DFT results

Crystal, Symmetry, Functional, Voigt–Reuss–Hill shear modulus [GPa], Hill Young's modulus E_H [GPa], c11 [GPa], c12 [GPa], c13 [GPa], c33 [GPa]
WTiN, "R3m, no. 160", SevenNet-l3i5 (machine-learned potential), 58.54, 162.2, 343.5, 194.8, 171.4, 365.2